Computed values

At the r2SCAN+rVV10 level, BiInTe (Pnma) shows a r.m.s. amplitude of vibration of tellurium parallel to the a axis at 298 K of 0.122 Å, a √⟨u_b²⟩ of Te at 298 K of 0.118 Å and an rms vibrational amplitude of tellurium in the c direction at 298 K of 0.137 Å.
At the r2SCAN level, LaRhIn (P-62m) shows a superconducting T_c for a Coulomb pseudopotential of 0.10 of 4.2 K and a superconducting T_c for a Coulomb pseudopotential of 0.16 of 2.4 K.